Simulation summary

A (100)-oriented surface of tetragonal zircon BVO was studied in HSE06, as a correction to r2SCAN, where its HSE06 electron affinity equals 4.30 eV and its ionisation potential at the HSE06 level equals 8.17 eV.